Computed values

Formula; Symmetry; Method; Unscreened plasma frequency [eV]; RMS Fermi velocity [×10⁵ m/s]; ρ_0 × λ [×10⁻¹⁶ Ω m²]; Lowest free-carrier plasma energy [eV]; Maximum plasma energy ħω_p [eV]; Resistivity × MFP along the best axis [×10⁻¹⁶ Ω m²]
Y4CuTeSe2; No. 10; r²SCAN+rVV10; 2.89; 3.86; 24.4; 2.46; 3.16; 20.5
Sc3InO; Imma; r²SCAN; 2.02; 2.49; 32.0; 1.61; 2.27; 27.0